First-principles data

r2SCAN predicts that Sc₂LaCs₃S₆ (Cm) has an εs of 14.2. PBEsol gives TaLiF₆ (C2/m) an εs of 6.1. PBEsol gives AuAlSe2 (P42/m) an εs of 7.4. PBEsol predicts that YBaBS₄ (C2/m) has an εs of 19.4. PBEsol gives chalcopyrite-type CuPN₂ (-2.4% uniaxial strain along [001]) an εs of 11.0. PBEsol predicts that SnAlNaTeSe₃ (P1) (at 4 GPa) has an εs of 12.2. r2SCAN gives PbTiBa₂O₆ (Fm3̄m) an εs of 43.7. r2SCAN+D3(BJ) gives FrNa2AsSe4 (I-42m) an εs of 7.1. PBEsol predicts that CsAgOsO4 (I-4) (on the lattice of CsNaOsO4) (remark: doubtful) has an εs of 7.7. PBEsol gives AcLiSbH (P3m1) (remark: doubtful) an εs of 29.8. PBEsol predicts that AlLuLa₂O₆ (P2₁/c) (on the lattice of La2LuScO6) has an εs of 36.9. r2SCAN predicts that Sc₂S₃ (R3̄c) (+1.6% biaxial strain in the (11-20) plane) has an εs of 21.8. r2SCAN+D3(BJ)-ATM gives Al₄InSb₅ (I4̄m2) an εs of 12.3. PBEsol gives Mg₂Si₂P₃As (C2) (remark: doubtful) an εs of 11.7. r2SCAN+D3(BJ) predicts that Ta₂BaK₂O₇ (I4/mmm) has an εs of 35.9. PBEsol gives InAsO₄ (Cmcm) an εs of 10.5.